Simulation summary

Formula, Space group, Case, Theory, Result
orthorhombic BaSnZr2O6, No. 25, -, HSE06@PBE, calculated smallest direct gap 4.343 eV
rhombohedral ScGaO3, No. 161, cell parameters taken from InGaO3, DFT (PBEsol), electron effective mass 0.46 m_e
tetragonal CeRhHg2In3, No. 115, -, DFT (PBEsol), calculated band gap 0.00 eV
trigonal TiTaTe4, No. 164, -1.5% [11-20] uniaxial strain, DFT-LDA, volume 24.8 Å³/atom